Crystal  System  Theory  Remark  Net s spin on the atom (in its PAW sphere) [electrons]  Net p spin on the atom (in its PAW sphere) [electrons]  Net d spin on the atom (in its PAW sphere) [electrons]
amorphous Ga-Zn oxide (Ga:Zn = 1:1)  Ga atom (neighbours O at 1.81, 1.84, 1.88 and 1.90 Å; nearest metal Zn at 3.03 Å; 4.19 Å from the defect) at an O vacancy (charge +1; the missing O was bonded to 2 Ga and 1 Zn; nearest metals Ga at 1.6 Å, Ga at 1.8 Å, Zn at 2.5 Å, Ga at 3.0 Å and Zn at 3.3 Å)  LAK on r²SCAN geometries  a learned potential made the glass; this form is never the stable one in HSE06  0.004  0.006  0.002